Crystal  Case  Method  Mean S–host bond distance with S in the 2nd atomic layer [Å]  ⟨d(S–host)⟩, layer 4, between dimer rows [Å]  Mean sulfur–host bond length in the fourth atomic layer under a dimer row [Å]  Average bond length between a S atom in the sixth atomic layer and its host neighbors [Å]  Mean length of the S atom's bonds to the host (in the eighth atomic layer) [Å]
H-covered 3C-SiC(001)-2×1  neutral S atom on C's site, 1.52 nm² cell  r2SCAN+rVV10  2.18  2.23  2.20  2.21  2.21